Calculated properties

## Sc2Re2BC2 [P1]
HSE06 results
density of states within about 0.4 eV of the Fermi energy: 0.286 states/eV per atom

## Pt2ZrTeSe5 [Cm]
optPBE-vdW results
calculated band gap: 0.4 eV

## Fe2PtAl3 [P4/mmm]
r2SCAN results
ΔEf: -0.5 eV atom⁻¹

## LiBa2AgAs2 [P-6m2]
PBEsol0 results
calculated direct band gap: 1.807 eV

## Ag2PbS3 [Cc]
PET-OMat-S (machine-learned potential) results
Hill-averaged shear modulus GH: 9.61 GPa
Young's modulus E in the Hill approximation: 27.01 GPa
Poisson's ratio νH in the Hill approximation: 0.405
polycrystalline longitudinal elastic wave velocity vl: 3.293 km/s
polycrystalline shear wave velocity: 1.318 km/s
θD from elastic constants: 150.1 K

## ZrHfGa4 [P6/mmm]
PBEsol results
K0: 123 GPa

## Ga3NAs2 [I-4m2], (001) in-plane biaxial strain of +1.6%
LDA results
calculated band gap: 0.0 eV

## KFeHf2O6 [Amm2]
r2SCAN+rVV10 results
remark: not the ground state
hole eff. mass (directional harmonic avg.): 1.772 m0
largest atomic spin magnetic moment: 4.030 μB